compound; space group; theory; result
Zr2Ti3S2; C2/m; r2SCAN; "minimum titanium–sulfur bond distance d_min 2.47 Å; minimum zirconium–sulfur bond distance d_min 2.73 Å"
La4In5Ge2; P2/m; r2SCAN; "closest Ge–Ge contact distance 2.51 Å; minimum indium–germanium bond distance d_min 2.78 Å; closest In–In contact distance 3.00 Å; minimum lanthanum–germanium bond distance d_min 3.23 Å"
CuPdOSe; P4/nmm; r2SCAN; "minimum oxygen–selenium bond distance d_min 1.70 Å; minimum copper–oxygen bond distance d_min 1.84 Å; minimum copper–palladium bond distance d_min 2.64 Å"
NdTbBr5; P21/m; r2SCAN+rVV10; "minimum terbium–bromine bond distance d_min 2.86 Å; minimum neodymium–bromine bond distance d_min 2.98 Å"